Calculated properties

- ZnGaAsS (R3m), (11-20) surface, 17.6 Å film: sX-LDA calculated energy band gap 1.85 eV
- SnSi2Ge3 (Cmc2_1): DFT-PBEsol calculated energy band gap 0.00 eV